Calculated properties

Crystal & Symmetry & System & Theory & Remark & Result \\
\hline
rhombohedral BeZn$_4$S$_5$ & R3m & - & DFT (r2SCAN) & - & orientationally averaged effective hole mass (harmonic average) 0.457 m₀ \\
orthorhombic BeZnTe$_2$ & Pmc2$_1$ & - & WC & - & orientationally averaged effective hole mass (harmonic average) 0.315 m₀ \\
monoclinic Nb$_2$O$_5$ & P2$_1$/m & - & DFT (LDA) & doubtful & orientationally averaged effective hole mass (harmonic average) 2.663 m₀ \\
Ca3Bi3As2PSe3 & Cm & - & DFT (PBEsol) & - & orientationally averaged effective hole mass (harmonic average) 0.390 m₀; isotropic shear modulus μ (Hill approximation) 34.56 GPa; Young's modulus (Voigt–Reuss–Hill average) 86.16 GPa; max. Γ phonon freq. (computed cell) 234.5 cm^-1; isotropic Poisson ratio (VRH) 0.246; polycrystalline longitudinal elastic wave velocity v$_l$ 4.068 km/s \\
rhombohedral KAg$_3$ZrSe$_3$S & R3m & - & DFT (r2SCAN) & - & orientationally averaged effective hole mass (harmonic average) 0.766 m₀; excess enthalpy over a mechanical mixture of P$\bar{4}$3m KAg$_3$ZrSe$_4$ and P$\bar{4}$3m KAg$_3$ZrS$_4$ -5.929 meV per atom \\
monoclinic PdN$_2$O$_6$ & P2$_1$/c & two-dimensional (2D) nanosheet, layer count 1 & v2-sregTM & - & orientationally averaged effective hole mass (harmonic average) 3.157 m₀ \\
monoclinic Ca$_2$Mn$_3$ReO$_{16}$ & Cm & - & rVV10 & doubtful & orientationally averaged effective hole mass (harmonic average) 4.607 m₀ \\
triclinic AlGaP$_2$Te$_4$Se$_4$ & P1 & - & SCAN & doubtful & orientationally averaged effective hole mass (harmonic average) 0.498 m₀ \\
monoclinic CaPb$_2$O$_2$Cl$_2$ & C2/m & two-dimensional (2D) nanosheet, layer count 1 & vdW-DF2 & - & orientationally averaged effective hole mass (harmonic average) 3.528 m₀ \\
monoclinic Al$_5$P$_2$As$_2$Sb & Cm & - & BEEF-vdW & - & orientationally averaged effective hole mass (harmonic average) 0.369 m₀ \\
triclinic SnAu$_2$F$_8$ & P$\bar{1}$ & two-dimensional (2D) nanosheet, 2L & r2SCAN+D3(BJ) & doubtful & orientationally averaged effective hole mass (harmonic average) 5.751 m₀ \\
monoclinic K$_2$CdGeSe$_2$S$_2$ & C2 & - & SCAN & doubtful & orientationally averaged effective hole mass (harmonic average) 0.887 m₀ \\